DFT results

AlB3N4 (space group No. 8), +1.6% uniaxial deformation along [100], cell otherwise fixed
functional: HSE06 hybrid DFT
calculated min. direct gap: 4.402 eV

FeTi5 (space group No. 123)
functional: revTPSS
calculated electronic band gap: 0.0 eV

MoTi2 (space group No. 139)
functional: DFT-LDA
mean atomic volume: 15 Å3/atom

Zr2Pd4HgAu (space group Cmmm)
functional: r2SCAN+D3(BJ)
mean density of states in a window of roughly ±0.4 eV centred on EF: 0.409 states/eV per atom

PbGeAs2 (space group I-42d)
functional: DFT-LDA
mean atomic volume: 25 Å3/atom

HgMgO2 (space group No. 166)
functional: r2SCAN meta-GGA
mean atomic volume: 13 Å3/atom

Zn2Ga2YLa (space group No. 164)
functional: PET-OMat-S (machine-learned potential)
lowest ω_opt(Γ) (< 0 if imaginary): -74.72 1/cm

magnesium tungstate (space group No. 63)
functional: SCAN
remark: doubtful
CBM effective mass: 3.61 m₀

CuPO4 (space group No. 82)
functional: GGA-PBEsol
remark: without LO-TO splitting
ω_max(Γ): 955 1/cm

In3BSbAs3 (space group No. 38)
functional: HSE06 hybrid DFT
calculated electronic band gap: 0.4 eV

Sn2NaAgBr6 (space group No. 146)
functional: HSE06 hybrid DFT
lowest ω_opt(Γ) (< 0 if imaginary): 27.49 1/cm

Ga2In3P3As2 (space group No. 44), ε_biax = +2% in the (001) plane
functional: DFT-LDA
strain energy Es: 5.761 meV/atom
average in-plane stress (tensile positive): 1.872 GPa